Calculated properties

- IrPdCuGa (F-43m, no. 216): r²SCAN elastic constant (C11) 264 GPa, elastic constant (C12) 190 GPa, elastic constant (C44) 109 GPa
- C8H24F6N2Tc (R-3): r²SCAN+rVV10 elastic constant (C15) -0.2 GPa
- SrBeAsH (P3m1, no. 156): r²SCAN elastic constant (C11) 148 GPa, elastic constant (C12) 31.0 GPa, elastic constant (C13) 27.2 GPa, elastic constant (C33) 104 GPa, elastic constant (C44) 53.3 GPa, elastic constant (C14) -18.2 GPa
- La2Rh2Al3 (C2/m, no. 12): r²SCAN elastic constant (C44) 69.7 GPa, elastic constant (C55) 43.3 GPa, elastic constant (C66) 18.5 GPa, elastic constant (C15) 0.9 GPa, elastic constant (C25) -2.1 GPa, elastic constant (C35) 17.4 GPa
- SrGd2O4 (Pnma): r²SCAN elastic constant (C44) 66.9 GPa, elastic constant (C55) 54.5 GPa, elastic constant (C66) 54.4 GPa
- Ca2Ir3Al9 (Cmcm, no. 63): r²SCAN elastic constant (C44) 73.8 GPa, elastic constant (C55) 70.3 GPa, elastic constant (C66) 72.2 GPa
- Ca2ZnGa3 (Cm, no. 8): r²SCAN elastic constant (C11) 108 GPa, elastic constant (C12) 30.9 GPa, elastic constant (C13) 25.5 GPa, elastic constant (C22) 123 GPa, elastic constant (C23) 31.7 GPa, elastic constant (C33) 101 GPa
- NiPdPt2 (P4/mmm, no. 123): r²SCAN elastic constant (C11) 383 GPa, elastic constant (C12) 134 GPa, elastic constant (C13) 186 GPa, elastic constant (C33) 297 GPa, elastic constant (C44) 110 GPa, elastic constant (C66) 69.4 GPa
- C29H29NO8S2 (P1, no. 1): r²SCAN+rVV10 elastic constant (C45) 0.5 GPa, elastic constant (C46) 0.0 GPa, elastic constant (C56) -0.8 GPa
- Ti3Rh5 (Pbam, no. 55): r²SCAN elastic constant (C11) 352 GPa, elastic constant (C12) 147 GPa, elastic constant (C13) 181 GPa, elastic constant (C22) 338 GPa, elastic constant (C23) 197 GPa, elastic constant (C33) 285 GPa
- YPt3P (P4mm, no. 99): r²SCAN elastic constant (C11) 256 GPa, elastic constant (C12) 141 GPa, elastic constant (C13) 138 GPa, elastic constant (C33) 314 GPa, elastic constant (C44) 65.3 GPa, elastic constant (C66) 98.7 GPa
- LaAuZn2 (F-43m): r²SCAN (remark: elastically unstable) elastic constant (C11) 96.3 GPa, elastic constant (C12) 64.3 GPa, elastic constant (C44) -11.3 GPa
- ZrTi2Pd4As4 (Pm, no. 6): r²SCAN elastic constant (C11) 174 GPa, elastic constant (C12) 105 GPa, elastic constant (C13) 94.7 GPa, elastic constant (C22) 194 GPa, elastic constant (C23) 116 GPa, elastic constant (C33) 248 GPa
- Pd7SnAs2 (I4/mmm, no. 139): r²SCAN elastic constant (C11) 200 GPa, elastic constant (C12) 125 GPa, elastic constant (C13) 139 GPa, elastic constant (C33) 188 GPa, elastic constant (C44) 58.8 GPa, elastic constant (C66) 5.8 GPa
- C6H12O4S (P2_1, no. 4): r²SCAN+rVV10 elastic constant (C46) -0.6 GPa
- C24H24O18Yb2 (P-1, no. 2): r²SCAN+rVV10 elastic constant (C11) 34.5 GPa, elastic constant (C12) 22.0 GPa, elastic constant (C13) 31.6 GPa, elastic constant (C22) 28.6 GPa, elastic constant (C23) 26.3 GPa, elastic constant (C33) 106 GPa
- Cu3SnSeS3 (Cm): r²SCAN elastic constant (C11) 124 GPa, elastic constant (C12) 43.9 GPa, elastic constant (C13) 65.5 GPa, elastic constant (C22) 119 GPa, elastic constant (C23) 66.6 GPa, elastic constant (C33) 102 GPa
- Mg4Pd3Pt (R-3m): r²SCAN (remark: elastically unstable) elastic constant (C11) 174 GPa, elastic constant (C12) 91.4 GPa, elastic constant (C13) 66.0 GPa, elastic constant (C33) 199 GPa, elastic constant (C44) 16.4 GPa, elastic constant (C14) -35.5 GPa
- YHfZn2 (P4/mmm, no. 123): r²SCAN elastic constant (C11) 120 GPa, elastic constant (C12) 79.1 GPa, elastic constant (C13) 71.6 GPa, elastic constant (C33) 133 GPa, elastic constant (C44) 67.8 GPa, elastic constant (C66) 73.8 GPa
- C10H6CoN6NaO8 (P-1): r²SCAN+rVV10 elastic constant (C45) -9.4 GPa, elastic constant (C46) -4.9 GPa, elastic constant (C56) -1.3 GPa
- PtAu4 (I4/m, no. 87): r²SCAN elastic constant (C11) 206 GPa, elastic constant (C12) 157 GPa, elastic constant (C13) 164 GPa, elastic constant (C33) 198 GPa, elastic constant (C44) 34.1 GPa, elastic constant (C66) 30.1 GPa
- LiGaSeS (Cc, no. 9): r²SCAN elastic constant (C44) 34.2 GPa, elastic constant (C55) 33.9 GPa, elastic constant (C66) 18.1 GPa, elastic constant (C15) -0.5 GPa, elastic constant (C25) -0.7 GPa, elastic constant (C35) -1.4 GPa
- AuSnF6 (P-1, no. 2): r²SCAN+rVV10 elastic constant (C24) -5.8 GPa, elastic constant (C25) 10.4 GPa, elastic constant (C26) -2.6 GPa, elastic constant (C34) 7.6 GPa, elastic constant (C35) -7.1 GPa, elastic constant (C36) -1.3 GPa
- In2Al (I4/mcm, no. 140): r²SCAN elastic constant (C11) 63.9 GPa, elastic constant (C12) 44.6 GPa, elastic constant (C13) 42.3 GPa, elastic constant (C33) 67.0 GPa, elastic constant (C44) 6.6 GPa, elastic constant (C66) 9.5 GPa
- SrAgBiS3 (P21/m): r²SCAN+rVV10 elastic constant (C44) 19.5 GPa, elastic constant (C55) 21.4 GPa, elastic constant (C66) 41.5 GPa, elastic constant (C15) -6.0 GPa, elastic constant (C25) 0.7 GPa, elastic constant (C35) -2.6 GPa
- KNdP4O12 (C2/c): r²SCAN elastic constant (C11) 80.6 GPa, elastic constant (C12) 0.4 GPa, elastic constant (C13) 12.2 GPa, elastic constant (C22) 54.9 GPa, elastic constant (C23) 22.1 GPa, elastic constant (C33) 88.3 GPa
- Sr2Pd2Au (Immm, no. 71): r²SCAN elastic constant (C44) 18.8 GPa, elastic constant (C55) 16.1 GPa, elastic constant (C66) 37.9 GPa
- C18H20CuN2O4 (P-1, no. 2): r²SCAN+rVV10 elastic constant (C45) -0.1 GPa, elastic constant (C46) -3.2 GPa, elastic constant (C56) 1.0 GPa
- La4Sn3 (I-43d, no. 220): r²SCAN elastic constant (C11) 98.3 GPa, elastic constant (C12) 23.5 GPa, elastic constant (C44) 23.7 GPa
- Sc4SnBiN (Cmcm, no. 63): r²SCAN elastic constant (C44) 26.6 GPa, elastic constant (C55) 63.4 GPa, elastic constant (C66) 26.6 GPa
- V3MnRu4 (Pmmm, no. 47): r²SCAN elastic constant (C44) 73.2 GPa, elastic constant (C55) 122 GPa, elastic constant (C66) 117 GPa
- Y2Au (Pnma): r²SCAN elastic constant (C44) 35.1 GPa, elastic constant (C55) 11.5 GPa, elastic constant (C66) 34.4 GPa